Relaxed structures from a DFT study of interstitial Ga near the interface of amorphous HfO2 on amorphous In3GaZn2O8

They can include metastable forms and reference structures, such as a clean host or a free molecule. Learned potentials proposed many of the starting structures, and made any amorphous part.

A periodic cell (Ga21Hf80In60O320Zn40, charge +3), relaxed in HSE06:
521
Lattice="11 11 0 -11 11 0 0 0 26.6804" pbc="T T T"
O 4.348 5.816 0.325
In 1.716 9.276 0.303
O 4.336 16.765 0.317
In 1.732 20.25 0.274
O -5.925 11.015 0.503
O 5.061 11.062 0.559
Ga 0.832 4.089 0.742
O -7.506 8.289 0.698
O 3.482 8.311 0.717
Ga 0.822 15.101 0.786
O -0.494 5.402 0.908
O -0.513 16.399 0.895
In -1.355 1.842 0.953
In -1.374 12.836 0.986
O 0.403 7.801 1.123
Zn -5.91 12.876 1.101
Zn 5.071 12.927 1.148
O 0.436 18.773 1.106
O -3.966 5.305 1.422
Zn -4.102 7.385 1.426
Zn 6.907 7.417 1.433
O -3.965 16.325 1.419
O -3.575 9.695 1.48
O 7.436 9.701 1.469
O -2.136 18.381 1.546
O -2.15 7.362 1.555
In -1.395 9.402 1.804
In -1.39 20.42 1.799
O 0.605 2.596 1.89
O 1.946 5.082 1.944
O 0.691 10.229 1.92
In -9.099 11.952 1.922
O 0.592 13.611 1.93
O 0.694 21.22 1.881
In -6.144 9.523 1.959
In 4.846 9.544 1.979
In 1.883 11.964 1.999
O 1.933 16.086 1.99
In 3.663 6.541 2.118
In 3.663 17.528 2.098
In -2.1 5.276 2.349
Zn 7.219 11.423 2.349
In -2.1 16.29 2.349
Ga 0.733 6.468 2.401
Zn -3.783 11.403 2.381
O -7.432 13.155 2.416
Zn -5.048 15.137 2.441
Ga 0.748 17.488 2.43
O -1.768 11.416 2.492
O 9.239 11.43 2.481
O 3.558 13.168 2.461
O -4.547 13.286 2.509
O 6.461 13.303 2.527
Zn 5.968 15.154 2.495
O -1.816 3.216 2.759
O -5.623 7.629 2.751
O 5.38 7.646 2.754
O -1.832 14.225 2.77
O -7.893 10.419 2.897
O 3.104 10.416 2.937
Zn 3.03 3.824 3.251
O 2.115 7.371 3.261
Zn 3.026 14.835 3.297
O 2.136 18.395 3.263
O 4.611 5.046 3.428
O 4.603 16.051 3.449
O -0.513 5.986 3.649
O -5.255 10.699 3.566
O 5.758 10.716 3.565
In 1.515 9.255 3.71
O -0.513 16.997 3.653
In 1.525 20.279 3.699
Zn -6.807 11.853 3.842
O -0.764 9.098 3.887
Zn 4.203 11.854 3.869
O -0.749 20.106 3.88
In 0.004 3.346 3.999
Zn -3.227 13.46 3.974
Zn 7.794 13.455 3.983
In -0.003 14.352 4.015
O -3.119 5.62 4.231
O -3.108 16.633 4.236
O 0.654 1.274 4.3
O 0.655 12.272 4.302
In -1.076 11.117 4.53
In 9.926 11.123 4.527
O 1.847 3.999 4.729
In -5.264 6.589 4.67
In 5.753 6.586 4.661
In -1.789 7.386 4.668
In -1.781 18.4 4.676
O 1.835 14.998 4.768
O -3.747 8.094 4.865
O 7.261 8.103 4.859
O -3.017 11.675 4.929
O 7.992 11.676 4.937
In -4.394 9.927 5.339
In 6.608 9.934 5.336
O -7.557 12.303 5.504
O 3.439 12.309 5.522
O -1.218 3.656 5.624
O -1.219 14.659 5.641
O 3.81 6.9 5.662
O -9.173 9.308 5.747
O -3.949 14.097 5.676
O 7.048 14.092 5.683
O 3.8 17.898 5.682
Ga -2.93 4.652 5.849
O 1.819 9.293 5.753
Ga -2.923 15.657 5.85
In 2.583 5.253 6.206
In 2.576 16.255 6.24
O -4.7 5.511 6.346
O -6.282 9.693 6.337
O 4.714 9.697 6.328
In -9.495 12.088 6.252
In 1.501 12.095 6.263
O -4.694 16.513 6.342
O -1.131 7.902 6.55
Ga -7.677 8.46 6.52
Ga 3.327 8.455 6.513
O -0.379 11.01 6.527
O 10.627 11.003 6.526
O -1.116 18.899 6.56
Ga -6.768 11.393 6.907
Ga 4.229 11.39 6.922
In -3.398 12.423 6.934
In 7.599 12.418 6.946
Zn -5.509 14.586 6.855
Zn 5.488 14.585 6.872
Zn 0.283 9.145 6.974
Zn 0.296 20.146 6.978
O -3.58 10.36 7.21
O 7.423 10.353 7.207
O -2.2 5.28 7.446
O -5.454 12.558 7.391
O 5.544 12.559 7.395
O 3.818 4.242 7.471
O 1.003 5.477 7.473
O 3.817 15.248 7.498
O -2.202 16.287 7.454
O 0.988 16.481 7.499
In -0.445 3.94 7.65
In -0.456 14.939 7.672
O 0.824 2.216 7.912
Ga -1.877 7.013 7.932
O -8.281 11.265 7.919
O 2.709 11.263 7.924
O 0.815 13.218 7.926
Ga -1.862 18.015 7.946
O -1.942 2.284 8.065
O -1.957 13.286 8.076
Zn -4.668 6.04 8.163
O 2.796 8.08 8.241
Zn -4.641 17.03 8.162
O 2.791 19.086 8.249
In -0.736 11.552 8.565
In 10.275 11.55 8.559
O -3.486 7.531 8.734
O 7.523 7.527 8.741
O -4.68 15.063 8.8
O 6.314 15.069 8.807
O 0.443 9.743 8.858
O 0.45 20.737 8.867
Zn 1.453 6.689 8.96
Zn 1.449 17.688 8.985
In -3.99 9.635 9.086
In 7.011 9.632 9.083
O -0.614 6.987 9.277
Zn -8.878 12.893 9.335
O -0.62 17.992 9.312
Zn -5.594 12.299 9.394
Zn 5.407 12.302 9.404
Zn 2.115 12.895 9.351
In 4.292 4.439 9.51
In 2.583 9.749 9.52
In -8.406 9.756 9.526
In 4.289 15.44 9.541
O -5.995 10.369 9.599
O 5.011 10.367 9.575
In -3.001 3.332 9.739
O -1.994 10.014 9.738
O 9.008 10.006 9.74
O 7.271 12.238 9.726
O -0.986 4.2 9.778
O -5.758 6.405 9.821
O 5.253 6.392 9.822
O -3.738 12.233 9.759
In -3.015 14.318 9.764
O -1.011 15.205 9.802
O -7.028 13.432 9.878
O 3.965 13.427 9.883
O 2.653 5.62 10.233
Ga -0.533 8.766 10.236
Ga -0.53 19.771 10.249
O 2.643 16.622 10.253
O -0.599 1.152 10.516
O -0.617 12.171 10.518
O 1.301 8.009 10.681
O -8.702 11.411 10.74
O 2.3 11.408 10.747
O 1.322 19.006 10.701
Ga -1.225 5.863 10.758
Ga -1.243 16.862 10.793
In -4.02 7.019 10.966
In 6.98 7.017 10.964
In 3.765 7.147 11.116
In 3.748 18.163 11.117
O 1.636 2.92 11.164
O -3.016 5.23 11.162
O -4.353 9.046 11.175
O 6.631 9.038 11.173
In 8.492 11.549 11.243
O 1.62 13.921 11.185
O -3.037 16.22 11.203
O -1.863 7.615 11.312
In -2.506 11.536 11.266
O -1.884 18.613 11.343
In -0.403 2.986 11.55
O 3.556 9.108 11.523
Ga -5.839 10.101 11.548
Ga 5.144 10.095 11.525
O -7.438 9.123 11.568
In -0.42 13.997 11.573
O -2.492 2.668 11.763
Zn -10.276 11.328 11.819
Zn 0.72 11.347 11.807
O -2.514 13.662 11.8
In -7.462 12.88 11.898
In 3.547 12.882 11.909
In 2.031 4.735 12.072
O -0.135 5.185 12.141
O -0.246 9.656 12.062
O -6.956 15.017 12.125
O 4.028 15.022 12.107
In 2.016 15.737 12.097
O -0.238 20.637 12.072
O 5.416 11.849 12.232
O -0.148 16.2 12.172
O -5.586 11.873 12.269
O -5.622 6.711 12.534
O 5.399 6.702 12.558
In 1.286 8.299 12.736
In 1.266 19.255 12.766
Zn -2.978 4.164 12.891
Zn -3.012 15.149 12.928
O 8.058 10.69 13.044
O 2.569 6.559 13.133
In -1.904 8.745 13.064
O -2.944 10.678 13.075
O -0.171 12.478 13.145
In -1.924 19.765 13.079
O -0.166 1.479 13.152
O 2.558 17.541 13.176
Ga 4.951 5.058 13.286
Ga 4.957 16.057 13.26
O -8.36 11.959 13.558
O 2.644 12.004 13.582
O -5.787 9.826 13.66
O 5.183 9.824 13.663
O -0.315 7.439 13.827
O 6.382 15.079 13.816
O 1.248 3.871 13.916
O -4.642 15.069 13.921
O -0.353 18.452 13.861
Zn -5.147 8.011 13.953
Zn 5.834 8.018 13.973
O 1.212 14.9 13.952
O -3.287 7.729 14.117
O 7.699 7.833 14.229
Zn -7.658 10.262 14.223
Hf -4.664 11.415 14.205
Hf 6.347 11.379 14.188
Hf -0.042 5.517 14.298
Zn 3.359 10.346 14.316
O -1.806 4.524 14.405
O -1.837 15.564 14.421
Hf -0.053 16.547 14.353
Hf 1.209 1.982 14.648
O 2.208 8.778 14.567
Zn -1.232 11.689 14.645
O 2.176 19.705 14.624
Zn 9.771 11.728 14.676
Hf 1.189 12.999 14.658
O 4.274 5.287 15.01
O 4.295 16.259 14.999
O 5.243 12.899 15.135
Hf 3.054 7.002 15.254
O -5.817 12.915 15.309
Hf 3.104 17.948 15.315
O -10.535 10.919 15.37
O 0.462 10.929 15.383
O 8.053 11.5 15.398
O -2.958 11.594 15.381
Zn -2.721 6.695 15.568
Zn -2.741 17.688 15.587
O -0.501 2.428 15.682
O 1.472 5.832 15.741
O -6.129 7.922 15.654
O 4.83 7.953 15.672
O -0.559 13.405 15.652
Hf -5.269 14.915 15.838
Hf 5.814 14.903 15.78
O 1.455 16.878 15.812
O -5.126 10.671 16.144
O -0.993 5.934 16.197
O -7.896 10.538 16.203
O 5.844 10.682 16.173
O -8.468 13.262 16.223
O 2.464 13.336 16.224
O 3.112 10.674 16.306
O -1.027 16.926 16.25
Hf -1.707 3.835 16.426
O -4.075 5.463 16.402
O 7.496 13.842 16.429
Hf -1.715 14.814 16.403
O -4.136 16.477 16.446
O -3.564 13.895 16.485
Hf 1.303 20.674 16.637
Hf 1.336 9.746 16.691
Hf 4.308 12.205 16.829
Hf -6.711 11.915 16.879
O 2.286 7.805 17.114
O -3.344 7.92 17.08
O 7.556 7.858 17.199
Hf -5.174 8.863 17.156
Hf 5.747 8.917 17.174
Hf -3.205 11.963 17.316
Hf 7.791 11.955 17.314
O 4.629 14.413 17.347
O 2.441 18.791 17.254
O -0.276 8.295 17.386
O -0.254 19.282 17.372
Hf 0.592 6.436 17.512
O 0.244 4.16 17.608
O -6.642 14.976 17.59
O 0.149 15.115 17.584
Hf 0.633 17.406 17.63
O -1.545 10.712 17.692
O 9.46 10.718 17.665
Hf 2.119 3.301 17.822
Hf 2.04 14.335 17.881
O -1.693 2.128 18.208
O -2.292 4.705 18.195
O -1.73 13.113 18.231
O -2.317 15.657 18.196
O -5.043 12.319 18.278
O 5.923 12.268 18.301
Hf -3.881 6.013 18.358
O 4.988 7.28 18.351
O -5.699 7.404 18.44
Hf -1.979 8.834 18.382
O -6.518 9.964 18.442
O -9.688 10.675 18.418
Hf -3.705 16.984 18.367
Hf -1.976 19.861 18.374
O -3.797 10.027 18.514
O 7.199 10.031 18.529
O 1.273 10.697 18.502
O 4.511 9.882 18.552
O -7.537 12.861 18.61
O 2.336 5.279 18.659
Ga 4.246 5.587 18.73
O 3.358 12.9 18.674
O 2.18 16.189 18.711
O 1.009 2.14 19.085
O 0.91 13.192 19.148
Hf -0.46 0.604 19.184
Hf -0.518 11.602 19.237
O 6.035 15.79 19.344
O -5.087 15.91 19.328
Hf -0.881 3.724 19.414
Hf -7.402 8.167 19.363
Hf 5.232 14.007 19.436
O -0.231 5.957 19.476
O -2.643 7.201 19.518
Hf -5.715 13.887 19.539
Hf -0.898 14.703 19.452
O -0.296 16.888 19.502
O -2.595 18.23 19.547
Hf 3.63 8.384 19.623
O 1.507 18.754 19.757
O 1.643 7.847 19.918
O -0.974 9.522 20.024
Hf -5.085 10.639 20.021
Hf 5.925 10.803 20.037
O -0.961 20.549 19.979
Hf -8.472 11.698 20.055
Hf 2.461 11.808 20.146
O 3.749 6.401 20.48
O 6.828 13.378 20.481
O -4.091 13.545 20.508
Hf 1.551 16.813 20.635
O 3.634 17.593 20.625
O -1.092 1.99 20.662
O -2.233 4.515 20.713
Hf 1.522 5.849 20.653
O -8.257 9.75 20.712
O -6.406 12.087 20.69
O 4.494 12.082 20.736
O -1.182 13.005 20.704
O -2.333 15.569 20.656
O -5.931 9.024 20.858
O 2.718 9.886 20.867
O 0.571 4.039 20.989
O 5.036 9.073 20.966
O -10.321 11.22 20.964
O 0.596 11.266 21.037
O -6.677 14.718 21.142
O 4.312 14.719 21.134
O 0.439 15.053 21.087
Hf -1.683 6.372 21.158
Hf -1.646 17.35 21.18
Hf 0.727 20.113 21.189
Hf 0.69 9.181 21.269
O -3.679 10.646 21.381
O 7.312 10.631 21.391
O -8.645 12.938 21.687
O 2.27 13.012 21.771
O 0.124 7.011 21.893
O 0.146 18.014 21.886
Hf 7.495 14.488 21.952
Hf 0.374 2.166 22.063
O -2.934 7.638 22.103
Hf 0.262 13.197 22.148
Hf -3.424 14.555 22.054
O -2.905 18.61 22.13
Hf 4.422 16.532 22.207
Hf 4.414 5.522 22.318
O -4.559 5.219 22.367
O -4.574 16.24 22.408
O 2.313 5.774 22.504
O 2.291 16.676 22.521
Hf -7.074 9.147 22.595
Hf 3.883 9.257 22.728
Hf -2.783 9.547 22.685
Hf 8.232 9.538 22.677
Hf -6.81 13.155 22.673
Hf 4.15 13.222 22.683
O -0.763 9.42 22.83
O 1.991 19.602 22.808
O -0.751 20.429 22.781
O 1.965 8.647 22.881
O -2.113 5.396 23.056
O -6.761 11.051 23.087
O -2.132 16.314 23.05
O -2.108 2.648 23.244
O -6.165 7.387 23.235
O 4.739 7.424 23.244
O 4.204 11.148 23.182
O -4.762 13.393 23.223
O 6.204 13.388 23.232
O -2.016 13.621 23.282
O 4.045 4.063 23.647
O 4.063 15.105 23.623
O 0.613 0.711 23.691
O 0.442 3.281 23.784
Hf -3.719 6.601 23.8
O 0.595 11.718 23.756
Hf -3.694 17.602 23.826
Hf 1.38 17.899 23.824
Hf 1.349 6.93 23.862
O 0.461 14.302 23.866
O -2.364 10.937 24.243
O 8.638 10.932 24.229
O -3.716 8.668 24.266
O 7.29 8.66 24.262
Hf -1.277 4.244 24.539
O -7.772 12.828 24.538
O 3.231 12.931 24.623
Hf -1.248 15.248 24.602
Hf -0.484 10.278 24.735
Hf -3.435 12.709 24.672
Hf 7.552 12.727 24.656
Hf -0.463 21.275 24.684
O -7.207 9.209 24.815
O -0.047 5.936 24.91
O 3.794 9.283 24.883
O -4.851 11.23 24.923
O -0.046 16.954 24.895
O -5.218 5.827 25.001
O 5.756 5.854 24.984
O 2.823 6.343 25.04
O 6.157 11.224 24.951
O 2.834 17.328 25.03
Hf 1.181 1.929 25.243
O 0.619 19.541 25.232
O 0.606 8.536 25.26
Hf -6.858 11.122 25.259
Hf 4.152 11.217 25.332
Hf 1.174 12.931 25.306
O -2.989 14.547 25.426
O -2.957 3.533 25.459
O -2.558 6.253 25.46
O -2.541 17.239 25.46
Hf 3.852 4.378 25.631
Hf -6.486 7.396 25.598
Hf 4.502 7.442 25.62
Hf 3.839 15.329 25.6
Hf -3.713 9.924 26.099
Hf 7.321 9.931 26.086
O -0.125 0.599 26.17
O -0.396 3.142 26.181
O -1.706 9.173 26.221
O -0.143 11.583 26.231
O -0.426 14.125 26.227
O -1.68 20.176 26.202
O 2.169 3.533 26.262
Zn -4.253 4.676 26.309
O 2.14 14.558 26.305
Zn -4.246 15.703 26.305
Hf -0.975 7.127 26.375
O -5.743 14.225 26.422
O 5.267 14.178 26.384
Hf -0.945 18.144 26.371
O -8.6 11.304 26.49
O 2.384 11.336 26.532
O -4.937 8.313 26.561
O 6.07 8.328 26.553
O -3.034 11.996 26.608
O 7.991 11.987 26.599
